DFT results

We ran r2SCAN+rVV10 on LiInI2 in No. 140 and found that its total magnetic moment per atom is 0.00 μ_B/atom.